β-Ga$_{2}$O$_{3}$, substitutional Ti on the Ga site paired with substitutional Be on the Ga site, charge 0, on the Ga site with 4 O at 1.84 to 1.87 Å and the Ga site with 6 O at 1.94 to 2.08 Å; r²SCAN; Bader charge of Ga (one atom 4.2 Å from the defect's centre) 2.00 e
zinc-blende GaP, substitutional Ta on the Ga site, charge +2, atom: Ga with 4 P at 2.35 to 2.43 Å, 3.9 Å from the defect; r²SCAN; Bader charge of Ga (ground state) 0.80 e; change in the Bader charge of Ga (from the perfect crystal) 0.00 e
bare GaN(10-10), surface Ga atom (bonded to 3 N, and to Cl of the adsorbate; level with the adsorbate-free surface's top heavy atom; one of 2 alike) beside intact adsorbed AlCl3, coverage 1.01 per nm²; r2SCAN on r2SCAN+rVV10 geometries (remark: at best metastable, as a reacted form is lower); Bader charge of Ga (ground state) 1.59 e; Bader charge of Ga (with the core hole, counting its charge) 1.89 e
cubic GaAs, substitutional Te on the As site paired with substitutional C on the As site, charge 0, atom: Ga with 1 C at 2.02 Å, 2 As at 2.49 Å and 1 Te at 2.76 Å, 2.0 Å from the defect; r²SCAN; Bader charge of Ga (ground state) 0.81 e; change in the Bader charge of Ga (from the perfect crystal) 0.14 e